Simulation summary

r²SCAN+rVV10 with HSE06 band edges predicts that cubic NaBr(100) on cubic RuSe2(100) has a valence band offset (NaBr relative to RuSe2) of -1.84 eV and a conduction band offset (NaBr relative to RuSe2) of 2.27 eV.
r²SCAN+rVV10 with HSE06 band edges predicts that tetragonal SnO2(100) on cubic Ge(110) has a valence band offset (SnO2 relative to Ge) of -3.31 eV and a conduction band offset (SnO2 relative to Ge) of -1.13 eV.
G0W0 with spin-orbit coupling predicts that CsRb2YNb2O8 in P-3m1 has a computed band gap of 6.90 eV.
r²SCAN+rVV10 predicts that the 2D heterostructure WSSe/HfSe2 has an interlayer binding energy of 15.8 meV Å⁻², an interfacial distance of 3.51 Å and an interface dipole of -0.0697 eV.
r²SCAN+rVV10 with HSE06 band edges gives orthorhombic ZrSi(010) on top of cubic SrTiO3(100) (remark: this method failed a lab check: a barrier's change between two metals on one substrate) an n-type barrier height of 0.325 eV and a p-type barrier height of 3.01 eV.
r²SCAN+rVV10 predicts that Im-3m Fe(110) on I-42d CuGaTe2(110) has a smallest cross-interface atomic separation of 2.38 Å and an interface dipole of 0.706 eV.
DFT (r2SCAN) gives Ti3Ta5C4 in P3m1 (non-spin-polarized) a formation enthalpy of -0.70 eV per atom.
r²SCAN+rVV10 with HSE06 band edges gives Fm-3m Cu(111) on Fd-3m C(111), fit 3 (remark: this method failed a lab check: a barrier's change between two metals on one substrate) an n-type barrier height of 4.37 eV and a p-type barrier height of 0.934 eV. In the lab, Cu on C (diamond) shows a Schottky barrier for holes of 1.5 eV (film, (100) face, 298 to 973 K, B-doped about 1e17 cm-3, I-V thermionic emission fit).
DFT (r2SCAN) predicts that Y2Zr2Cu2O in I4/mmm has a crystallographic density D_x of 6.18 g/cm³, a decomposition energy ΔE_d (compound minus competing phases) of 29 meV atom⁻¹, a cohesive energy of 5.34 eV per atom and a total density of states (TDOS) at E_F of 0.18 per eV per atom.
DFT (PBEsol) predicts that the ErIr2Pt (201) surface in P4/mmm has a work function φ of 4.27 eV.
r²SCAN+rVV10 gives cubic Pt(100)/tetragonal LaCuOSe(102) (remark: this method failed a lab check: work of separation) a separation work of 2.07 J/m2.
DFT (r2SCAN) gives V5CuB6 in Amm2 (partner: MgO(001), face: (0 0 1)) a work of adhesion to MgO(001) (r2SCAN) of 2.49 J/m2 and a r2SCAN adhesion-to-cohesion ratio on the (001) surface of MgO of 0.44.